DFT results

- low-density a-InGaZnO4 (ρ = 4.75 g/cm³), H atom (neighbours Zn at 1.64 Å (which has 3 O), In at 2.12 Å (4 O), Zn at 2.13 Å (4 O); nearest O at 2.48 and 2.61 Å) at interstitial H (charge -1; as H on metal; nearest metals Zn at 1.6 Å, In at 2.1 Å, Zn at 2.1 Å, Ga at 3.0 Å and In at 3.2 Å): LAK on r2SCAN geometries (remark: such values missed their lab check, which had only other elements; a learned potential made the glass; usually not the lowest form at this charge) quadrupole coupling C_Q of ²H 0.051 MHz, field-gradient asymmetry η 0.61
- α-cristobalite SiO2(101) with 4.9 single silanols per nm², N atom (in C6H18HfN3OZn; bonded to 2 C and Hf; one of 2 alike) of the adsorbed product of the step Zn-O-H* + Hf(NMe2)4 → Zn-O-Hf(NMe2)3* + HNMe2 (earlier: ZnMe2 binds at O-H and loses Me as CH4, then H2O replaces the grafted group's Me with OH, releasing CH4), coverage 0.61 per nm²: r2SCAN ΔSCF on r2SCAN+rVV10 geometries (remark: its lab check passed, but had no case like this; the product may have lower forms) core-level N 1s binding energy (from the vacuum level of the adsorbate-free surface, calibrated to one measured line) 403.65 eV
- hydrogen-covered (000-1) face of 4H-SiC with bilayer-high surface steps, reaction NH2(g) + H* → NH3(g) (abstraction by a radical) at a surface Si atom at a step's edge, 2.62 nm² simulation cell: HSE06-D3(BJ)//r2SCAN+rVV10 (remark: not checked against measurements) adsorption energy before reaction (negative if bound) -0.22 eV, reaction energy (from the separated reactants to the separated products) -0.93 eV, reaction energy (from the separated reactants to the adsorbed products, before desorption) -1.20 eV, desorption energy of the gaseous product 0.27 eV
- single Mo adatom on uncoated TaC(100): transition-state theory on rev-vdW-DF2 with r2SCAN+rVV10's prefactor (remark: the same calculation in r2SCAN+rVV10 missed its lab check on barriers; only a scale, as the barrier is under 3 kT) rate per path of hopping in the easiest direction (400 °C) 8.2e+10 s⁻¹
- gaseous NI3⁺, doublet, cation of: nitrogen triiodide: ωB97X-D3(BJ) Hirshfeld charge on the N atom -0.14 e, Hirshfeld charge on each I atom 0.38 e, Hirshfeld spin population on the N atom 0.50, Hirshfeld spin population on each I atom 0.17
- F-terminated β-Ga2O3(010) (11.6 F/nm²), ligand transfer F* + SiCl4 → Cl* + SiFCl3, which hands Cl to a top Ga atom (originally bonded to 3 F and 2 O; already with 2 Cl in place of as many F), in-plane supercell area: 1.37 nm2: transition-state theory on HSE06-D3(BJ)//r2SCAN+rVV10 (remark: r2SCAN+rVV10 missed its lab check on barriers; the surface is metastable, as it has a lower form) log10 of the rate of crossing the barrier in s⁻¹ (from the gas at 1 Torr, per free site, 150 °C) -17.9, log10 of the rate of crossing the barrier in s⁻¹ (from the gas at 1 Torr, per free site, 250 °C) -14.2, log10 of the rate of crossing the barrier in s⁻¹ (from the gas at 1 Torr, per free site, 350 °C) -11.7, log10 of the rate constant of crossing the barrier in s⁻¹ (from the adsorbed state, 150 °C) -13.4, log10 of the rate constant of crossing the barrier in s⁻¹ (from the adsorbed state, 250 °C) -8.5, log10 of the rate constant of crossing the barrier in s⁻¹ (from the adsorbed state, 350 °C) -5.1
- non-crystalline Si3N4 with 4.3 surface NH2 and 4.3 surface NH per square nanometer, reaction N-H* + MoO2Cl2 → N-MoO2Cl* + HCl at a full inhibitor layer of butylamine (bound by BuNH2 → C4H11N*; 1.7 per nm²), 1.16 nm² periodic slab model: r2SCAN+rVV10 (remark: not checked against measurements; an unconfirmed saddle; its edge-sharing tetrahedra may be unusually reactive; one patch of a glass that a learned potential made; the slab has a lower form) transition-state energy (relative to the separated reactants) -1.31 eV, activation barrier (from the adsorbed state) 0.52 eV
- B(CF3)Cl2⁺ → B(CF3)Cl⁺ + Cl (gas phase): ωB97M-V//ωB97X-D3(BJ) (remark: not checked against measurements) dissociation energy at 0 K 2.16 eV
- CHCHCHCHCCHC* dissociation to CCHCHCHCCHC* + H* at the (111) surface of rhodium: harmonic transition-state theory on rev-vdW-DF2 (remark: this method missed its lab check on barriers) log10 of the forward rate constant in s⁻¹ (200 °C) 9.6, log10 of the forward rate constant in s⁻¹ (300 °C) 10.3, log10 of the forward rate constant in s⁻¹ (400 °C) 10.8, log10 of the backward rate constant in s⁻¹ (300 °C, per site at unit coverages) 7.8
- isolated neutral F–Sb atom pair, positive sign corresponds to δ+ on Sb, lowest electronic state obtained: scalar-relativistic r2SCAN dipole moment (0.2 Å apart) -1.54 D, dipole moment (0.25 Å apart) -2.15 D, dipole moment (0.3 Å apart) -2.79 D, dipole moment (0.35 Å apart) -3.66 D, dipole moment (0.4 Å apart) -3.30 D, dipole moment (0.45 Å apart) -2.72 D
- isolated neutral Sc–Pb atom pair, state: lowest found, energy reference: free atoms: scalar-relativistic r2SCAN (remark: not checked against measurements; lacks spin-orbit coupling, which matters here) interaction energy (1.6 Å apart) 18.18 eV, interaction energy (1.8 Å apart) 7.456 eV, interaction energy (2 Å apart) 2.396 eV, interaction energy (2.2 Å apart) 0.116 eV, interaction energy (2.4 Å apart) -1.112 eV, interaction energy (2.6 Å apart) -1.642 eV
- alpha-aluminium oxide, In-on-Al substitution (In_{Al}), neutral defects at 1e20 cm⁻³: PBEsol (partly with r2SCAN force constants) + T-matrix and Boltzmann transport (remark: the same calculation in r2SCAN missed its lab check) mean phonon-defect scattering rate from the force-constant change alone (2 THz) 0.16 ns⁻¹, mean phonon-defect scattering rate from the force-constant change alone (3 THz) 0.93 ns⁻¹, mean phonon-defect scattering rate from the force-constant change alone (4 THz) 3.4 ns⁻¹, mean phonon-defect scattering rate from the force-constant change alone (6 THz) 36 ns⁻¹, mean phonon-defect scattering rate from the force-constant change alone (8 THz) 74 ns⁻¹, mean phonon-defect scattering rate from the force-constant change alone (12 THz) 90 ns⁻¹
- B20 ruthenium monosilicide, Cr in an interstitial position (Cr_{i}): r2SCAN with HSE06 band edges (remark: an unsure finite-size correction; a lower state may be missing; such peaks were too low in GaN; this method missed its lab check on levels) emission peak if radiative (electron capture at charge +3) 0.36 eV
- Li2AuTl (space group F-43m, #216), after r2SCAN structural relaxation: LAK (remark: the lattice has imaginary phonons at 295 K in one or more functionals) product ρλ of resistivity and mean free path (constant mean free path) 10.7 ×10⁻¹⁶ Ω m²
- interstitially incorporated O2 molecule in amorphous indium-gallium oxide (In:Ga molar ratio of 1:2), cavity-adjacent position occupied in the 0 charge state by spin-triplet O2, both O atoms uncoordinated by metal, εF at the CBM, chemical potential taken from O2 gas: HSE06 (relaxed in HSE06) (remark: a learned potential made the glass; not checked against measurements, and a related check on crystals missed; without dispersion; one site in one model) formation energy (charge 0) 1.69 eV, formation energy (charge -1) 0.53 eV, formation energy (charge -2) -0.28 eV
- single Al atom on freestanding GaSe monolayer with one Se vacancy in the top Se layer, TS for passing through the sheet: r2SCAN+rVV10 height above the sheet's mid-plane -3.27 Å, Bader charge of Al 1.62 e, Hirshfeld moment of Al 0.47 μB, net spin moment 1 μB, shortest Al-Se distance 2.41 Å, deformation energy of the sheet 2.66 eV
- t-ZrO2 (110) slab in vacuum (P42/nmc, 6 cation layers), (a, b, c) = (3.6, 3.6, 5.2) Å for indexing, 2:1 F-for-O exchange on both faces, 1 O replaced per face per 26 Å² cell: one-shot HSE06 on r2SCAN+rVV10 orbitals and geometries (remark: not checked against measurements) energy of the crystal that it was cut from relative to the bulk monoclinic (P21/c) phase 96.6 meV per cation
- amorphous indium gallium oxide with an atomic In:Ga ratio of 3:1, In atom (bonded to 6 O; to 5 O without the defect; 2.76 Å from the defect) at interstitial H (charge +1; as a hydroxyl; nearest metals In at 2.7 Å, In at 2.8 Å, In at 2.8 Å, In at 3.0 Å and In at 3.0 Å): r2SCAN (remark: such values missed their lab check, which had only other elements; a learned potential made the glass; includes a lasting rearrangement of the glass) quadrupole coupling C_Q of ¹¹⁵In -390 MHz, field-gradient asymmetry η 0.49
- HI adsorbed on Si-terminated TaSi2(10-12): rev-vdW-DF2 (remark: this method missed its lab check) adsorption energy (negative if bound) -0.33 eV
- clean Si(001)-2×1, band of the Ge-H stretch of GeH bonded to three Si (one mode per cell) at the reacting site after the step GeH4(g) → GeH3* + H* (at neighbouring atoms of two dimers in one row (bare Ge and bare Ge)), 2.4 nm² cell: r2SCAN+rVV10 (remark: the product may have lower forms) mean length of the stretching bonds 1.542 Å, Cartesian force constant between the bond's two atoms (along the bond) 14.8 eV/Å²
- the reaction SiH2* → SiH* + H* on Ru(10-15): RPBE//rev-vdW-DF2 (remark: the top lies below the separated reactants or products) activation barrier from the adsorbed reactant -0.02 eV
- amorphous indium gallium oxide with an atomic In:Ga ratio of 1:5, O atom (neighbours Ga at 1.83 Å (which has 4 O), Ga at 1.90 Å (5 O), Ga at 1.98 Å (6 O); 2.98 Å from the defect) at an O vacancy holding two H (charge +1; as H2; the missing O was bonded to 3 Ga; nearest metals Ga at 2.2 Å, Ga at 2.2 Å, Ga at 2.5 Å, In at 3.5 Å and Ga at 3.7 Å): LAK on r2SCAN geometries (remark: a learned potential made the glass; it may ionize in a larger cell; this form is never the stable one in HSE06) net s spin on the atom (in its PAW sphere) 0.005 electrons, net p spin on the atom (in its PAW sphere) 0.031 electrons
- the reaction CH3C* → CH2C* + H* on Si/Ti-terminated Ti5Si3(0001): RPBE//rev-vdW-DF2 (remark: the program warned about an electronic state; its magnetic state may differ from rev-vdW-DF2's; the barrier may be too low, as DFT didn't follow the whole path) activation barrier from the adsorbed reactant 0.87 eV
- a Si dangling bond (backed by three C) near the interface of SiO2 on 4H-SiC(1-100), 0.3 Å into the 4H-SiC from interface 2, total charge 0, reaction: Si• + H2 → Si-H + H: LC-ωPBE (remark: one path at one site in one model; the end is hardly a minimum; the same calculation in HSE06 missed its lab check) reverse barrier 0.05 eV, reaction energy (final less initial state) 0.64 eV